Ga2O3 in the amorphous state, Ga atom (bonded to 3 O; to 4 O without the defect; 2.30 Å from the defect) at an O vacancy holding two H (charge +2; as one H on metal and a hydroxyl; the missing O was bonded to 3 Ga; nearest metals Ga at 1.8 Å, Ga at 1.8 Å, Ga at 2.3 Å, Ga at 2.9 Å and Ga at 3.3 Å) by r2SCAN (remark: such values missed their lab check; a learned potential made the glass) -> ⁷¹Ga C_Q 58.0 MHz, EFG asymmetry parameter η 0.47
In-Ga-O in the amorphous phase (In:Ga at. ratio 1:2), Ga atom (bonded to 4 O at 1.83 to 1.91 Å), defect-free, melt-quenched sample 7 by r2SCAN with semicore states (remark: such values missed their lab check; a learned potential made the glass) -> ⁷¹Ga C_Q 18.0 MHz
a-In–Ga–Zn–O with cation ratio In:Ga:Zn = 1:4:1, Ga atom (bonded to 5 O; 3.36 Å from the defect) at an O vacancy holding one H (charge -1; as H on metal; the missing O was bonded to 1 In, 2 Ga and 1 Zn; nearest metals Ga at 1.7 Å, Zn at 2.1 Å, In at 2.3 Å, Ga at 2.6 Å and Ga at 3.4 Å) by HSE06 on r2SCAN geometries (remark: such values missed their lab check; a learned potential made the glass; metals trap two of the electrons, and in HSE06 such forms are almost never as stable as charge +1; includes a lasting rearrangement of the glass) -> ⁷¹Ga C_Q 12.0 MHz
amorphous In-Ga-Zn oxide (In:Ga:Zn = 2:3:1), Ga atom (bonded to 5 O at 1.83 to 2.00 Å), defect-free, quenched sample 6 by LAK on r2SCAN geometries (remark: such values missed their lab check; a learned potential made the glass) -> ⁷¹Ga C_Q -10.8 MHz
Ga-Zn-O in the amorphous phase (Ga:Zn at. ratio 1:2), Ga atom (bonded to 5 O; 3.39 Å from the defect) at an O vacancy holding two H (charge 0; as two H on metals; the missing O was bonded to 2 Ga and 1 Zn; nearest metals Zn at 1.7 Å, Ga at 2.3 Å, Ga at 2.3 Å, Zn at 3.4 Å and Ga at 3.4 Å) by HSE06 on r2SCAN geometries (remark: such values missed their lab check; a learned potential made the glass) -> ⁷¹Ga C_Q -17.6 MHz
a-In–Ga–Zn–O with cation ratio In:Ga:Zn = 1:1:4, Ga atom (bonded to 4 O; 3.96 Å from the defect) at an O vacancy with one H 3.0 Å away (charge -1; as H on metal; the missing O was bonded to 1 In and 2 Zn; the metals nearest to the vacant site are In at 1.5 Å, Zn at 1.7 Å, Zn at 2.6 Å, Ga at 3.1 Å and Zn at 3.1 Å) by LAK on r2SCAN geometries (remark: such values missed their lab check; a learned potential made the glass; metals trap two of the electrons, and in HSE06 such forms are almost never as stable as charge +1) -> ⁷¹Ga C_Q 21.0 MHz
In-Ga-O in the amorphous phase (In:Ga at. ratio 2:1), Ga atom (bonded to 4 O; 2.44 Å from the defect) at an O vacancy (charge +2; the missing O was bonded to 2 In and 1 Ga; nearest metals In at 2.0 Å, In at 2.1 Å, Ga at 2.4 Å, In at 2.9 Å and Ga at 3.4 Å) by LAK on r2SCAN geometries (remark: such values missed their lab check; a learned potential made the glass; includes a lasting rearrangement of the glass) -> ⁷¹Ga C_Q 17.4 MHz
Ga-Zn-O in the amorphous phase (Ga:Zn at. ratio 2:1), Ga atom (bonded to 4 O; 3.91 Å from the defect) at an O vacancy (charge 0; the missing O was bonded to 3 Ga; nearest metals Ga at 1.3 Å, Ga at 1.8 Å, Ga at 2.9 Å, Zn at 3.4 Å and Ga at 3.5 Å) by r2SCAN (remark: such values missed their lab check; a learned potential made the glass; includes a lasting rearrangement of the glass; the sign means little, as η is near 1) -> ⁷¹Ga C_Q 10.0 MHz, EFG asymmetry parameter η 0.98
a-In–Ga–Zn–O with cation ratio In:Ga:Zn = 3:1:1, Ga atom (bonded to 4 O; 2.88 Å from the defect) at an O vacancy (charge 0; the missing O was bonded to 3 In and 1 Zn; nearest metals In at 1.8 Å, In at 2.1 Å, Zn at 2.4 Å, In at 2.4 Å and Ga at 2.9 Å) by HSE06 on r2SCAN geometries (remark: such values missed their lab check; a learned potential made the glass) -> ⁷¹Ga C_Q -13.8 MHz
amorphous Ga-Zn oxide (Ga:Zn = 5:1), Ga atom (bonded to 5 O; 3.96 Å from the defect) at an O vacancy (charge 0; the missing O was bonded to 3 Ga; nearest metals Ga at 1.2 Å, Ga at 1.7 Å, Ga at 2.6 Å, Ga at 3.1 Å and Ga at 3.1 Å) by LAK on r2SCAN geometries (remark: such values missed their lab check; a learned potential made the glass; includes a lasting rearrangement of the glass) -> ⁷¹Ga C_Q -18.8 MHz
In-Ga-O in the amorphous phase (In:Ga at. ratio 1:1), Ga atom (bonded to 4 O at 1.82 to 1.91 Å) (the 2nd highest in coupling of 3 such), defect-free, melt-quenched sample 6 by LAK on r2SCAN geometries (remark: such values missed their lab check; a learned potential made the glass) -> ⁷¹Ga C_Q 12.4 MHz
a-In–Ga–Zn–O with cation ratio In:Ga:Zn = 1:1:2, Ga atom (bonded to 4 O; 3.55 Å from the defect) at an O vacancy (charge 0; the missing O was bonded to 1 Ga and 2 Zn; nearest metals Zn at 1.6 Å, Ga at 1.6 Å, Zn at 2.1 Å, Zn at 3.3 Å and Ga at 3.3 Å) by LAK on r2SCAN geometries (remark: such values missed their lab check; a learned potential made the glass; includes a lasting rearrangement of the glass) -> ⁷¹Ga C_Q -19.8 MHz